DFT results

rhombohedral Ti7NbN8 (R-3m) was studied in LDA, where its DOS near EF (about ±0.4 eV) equals 0.422 states/eV per atom.

Within LDA, orthorhombic Ca4Ir2PdPtN4 (Fmmm) is found to have a DOS near EF (about ±0.4 eV) of 0.378 states/eV per atom.

Within r2SCAN, rhombohedral CsInF3 (R-3) is found to have an a of 6.656 Å and a unit-cell parameter c of 16.18 Å.

A substitutional Sb impurity at the Sn site in rhombohedral Co4Ga3Sn (R-3m) (1/4 substitution) was studied in PBEsol (remark: doubtful), where its net spin magnetisation per cell equals 7.478 μ_B.

Within r2SCAN, monoclinic FePt3Ga (C2/c) is found to have an a of 4.490 Å, a length of lattice vector b of 14.85 Å, a unit-cell parameter c of 4.491 Å, a mass per unit volume of 16.17 g/cm^3, an average nearest-neighbor distance ⟨dNN⟩ of 2.606 Å and a lattice angle β of the conventional cell of 102.8 °.

Within PBEsol, a neutral Ta-on-Cu antisite in TiTaCu2Ge4 (P4mm) (32-atom cell) is found to have a DOS near EF (about ±0.4 eV) of 0.329 states/eV per atom.

Within r2SCAN, a 2D sheet of monoclinic MgSc2Br6 (C2/m) (1 layer thick) (remark: doubtful: it includes the strain energy of another functional's geometry) is found to have a formation enthalpy of -1.83 eV atom⁻¹.

Within r2SCAN, a (110) slab of monoclinic BeTlCl3 (C2/m) (13.5 Å thin film) is found to have a surface energy γ of 0.13 J/m^2.

A (101) slab of tetragonal Tl2SeCl2Br4 (I4/m) (11.6 Å thin film) was studied in PBEsol, where its electron affinity equals 4.72 eV.

The (001) surface of MgCd4O5 (I4/m) (6.9 Å film) was studied in HSE06, where its electron affinity equals 3.86 eV.

Within HSE06, a slab cut parallel to the (11-20) plane of Mg2PbS3 (slab thickness of about 8 Å, indexed in the ordered cell, Pb atoms nearest the surface replaced with Hg) is found to have an IP of 6.41 eV.

Within PBEsol, a (100) slab of tetragonal CaMgP (I4/mmm) (10.2 Å thin film) is found to have a work function Φ of 3.45 eV.